LiF(100), ligand transfer F* + TiCl4 → Cl* + TiFCl3, which hands Cl to a top Li atom (originally bonded to 5 F), 1.18 nm² cell by r2SCAN+rVV10 (remark: the saddle covers only part of the step) -> chlorine-lithium distance in the transition-state geometry, for the bond that forms 2.68 Å, titanium-fluorine distance in the transition-state geometry, for the bond that forms 2.87 Å, r(Ti-Cl) at the TS, bond broken 2.18 Å, r(F-Li) at the TS, bond broken 2.03 Å, lower bound on the barrier's imaginary frequency along the reaction coordinate at the transition state 79 cm^-1